| Crystal | Symmetry | System | Method | Result |
|---|---|---|---|---|
| tetragonal Ti2FePd9 | P4/mmm | - | r²SCAN | elastic constant C13 155.6 GPa; elastic constant C33 261.3 GPa; elastic constant C44 112.3 GPa; largest spin moment on one atom 3.669 μB; Poisson's ratio (Hill average) 0.308; longitudinal speed of sound in a polycrystal 5.399 km/s |
| monoclinic C2H4Sb4 | Cc | under 4.5 GPa | PET-MAD-S 1.6+D3(BJ) (machine-learned potential) | volume 15.1 Å³/atom |
| tetragonal GeCO4 | I-4 | - | SevenNet-l3i5 (machine-learned potential) | lowest optical phonon at the zone centre (negative if imaginary) 182.7 cm⁻¹ |
| cubic Pd2CuSn | Fm-3m | - | SevenNet-0 (machine-learned potential) | lowest optical phonon at the zone centre (negative if imaginary) 77.02 cm⁻¹ |